Simulation summary

We ran LDA on Be4Se3S (Amm2, orthorhombic) (remark: doubtful: it includes the strain energy of another functional's geometry) and found that its mixing energy relative to BeS and BeSe in the P42/mnm structure is 9.305 meV atom⁻¹.